We ran DFT-r2SCAN on Gd2TiO5 in P21/c (at 600 K) and found that its single-grain lattice thermal conductivity κ_l (a axis, 100 nm grain) is 1.3 W m-1 K-1, its grain-interior phonon thermal conductivity parallel to b at 100 nm grain size is 1.8 W m-1 K-1 and its lattice contribution to the thermal conductivity along c within one grain of size 100 nm is 1.4 W m-1 K-1.

When orthorhombic Y2(CO3)2(C2O4)·2H2O in Cmcm, no. 63 is calculated with r²SCAN+rVV10, the maximum Pockels coefficient r_max is 0.00 pm/V, the largest product of the cubed refractive index and the Pockels coefficient is 0.00 pm/V and the max. EO figure of merit n³r/ε_r (ε_r parallel to the field) is 0.00 pm/V.

We ran r²SCAN+rVV10 on orthorhombic BiAsSe in Pnma, no. 62 (at 300 kelvin) and found that its phonon thermal conductivity (κ_ph) is 2.5 W m-1 K-1, its monoisotopic lattice thermal conductivity is 2.5 W m-1 K-1, its lattice contribution to the thermal conductivity with 100 nm grains is 1.8 W m-1 K-1, its lattice contribution to the thermal diffusivity is 1.6 mm²/s, its heat capacity at constant volume (C_v) is 1.52 MJ/(m³ K) and its C_v-weighted anharmonic phonon linewidth as % of frequency is 1.7.

When thortveitite-type Lu2Si2O7 is calculated with DFT-r2SCAN, the phonon cut-off frequency ν_max is 1172 cm⁻¹, the frequency of the uppermost LO branch as q → 0 is 1172 cm⁻¹, the first moment of the normalized phonon density of states is 449 cm⁻¹, the Debye temperature θ_D from the average phonon frequency is 862 K, the largest gap in the phonon spectrum is 155 cm⁻¹ and the zero-point vibrational energy (ZPVE) is 83.5 meV per atom.

We ran DFT-HSE06 on monoclinic LuBiO3 in C2/c, no. 15 and found that its ε_∞ is 4.38, its refractive index is 2.09, its linear birefringence is 0.094, its sub-gap reflectivity R is 0.125 and its electronic polarizability volume is 9.80 Å³ per formula unit.

In the lab, CdP2 (tetragonal) shows an electronic permittivity of 8.1 (single crystal, in the basal plane, 300 K, infrared reflectivity oscillator fit). We ran DFT-r2SCAN on CdP2 in I4122 and found that its phonon frequency ω of the mode with the highest Raman intensity is 398 cm⁻¹, its percentage contribution of the strongest mode to the total integrated Raman intensity is 36, its differential Raman cross section per unit volume of the strongest line is 1500 ×10⁻⁹ per cm per sr, its Raman scattering efficiency dS/dΩ summed over all modes is 4100 ×10⁻⁹ per cm per sr and its orientationally averaged clamped-ion permittivity is 9.92.

When trigonal FePdSbO6 in P-31c, no. 163 (at 600 kelvin) is calculated with r²SCAN+U, the 50% quantile of the κ_L-weighted phonon frequency distribution for a 100 nm grain size is 106 cm⁻¹ and the 90% quantile of the κ_L-weighted phonon frequency distribution for a 100 nm grain size is 288 cm⁻¹.

We ran DFT-r2SCAN on rhombohedral Sc2S3 in R-3, no. 148 (at 600 kelvin) and found that its single-grain lattice thermal conductivity κ_l (a axis, 100 nm grain) is 2.5 W m-1 K-1, its grain-interior phonon thermal conductivity parallel to b at 100 nm grain size is 2.5 W m-1 K-1 and its lattice contribution to the thermal conductivity along c within one grain of size 100 nm is 1.6 W m-1 K-1.

When cubic ordered Cd0.75Zn0.25S in P-43m, no. 215 (at 300 kelvin) is calculated with DFT-r2SCAN, the phonon thermal conductivity (κ_ph) is 11 W m-1 K-1, the monoisotopic lattice thermal conductivity is 11 W m-1 K-1, the lattice contribution to the thermal conductivity with 100 nm grains is 4.8 W m-1 K-1, the lattice contribution to the thermal diffusivity is 6.6 mm²/s, the heat capacity at constant volume (C_v) is 1.61 MJ/(m³ K) and the C_v-weighted anharmonic phonon linewidth as % of frequency is 0.79.

When tetragonal BiIn2Te4 in P4/nnc, no. 126 is calculated with r²SCAN+rVV10, the E above hull is 0.0 meV per atom, the cohesive energy is 2.92 eV per atom, the mass density is 6.24 g/cc and the formation energy with SOC is -0.350 eV per atom.

In the lab, CsH2AsO4 (I-42d) shows a refractive index of 1.532 (single crystal, along c). We ran DFT-HSE06 on orthorhombic CsH2AsO4 in Fdd2, no. 43 and found that its ε_∞ is 2.35, its refractive index is 1.53, its linear birefringence is 0.028, its sub-gap reflectivity R is 0.044 and its electronic polarizability volume is 9.50 Å³ per formula unit.

When triclinic Sb3SeS3 in P-1, no. 2 is calculated with HSE06+SOC, the intrinsic σ/τ at room temperature is 150 ×10¹⁸ per Ω m s, the intrinsic σ/τ at 600 K is 150 ×10¹⁸ per Ω m s and the intrinsic σ/τ at 900 K is 140 ×10¹⁸ per Ω m s.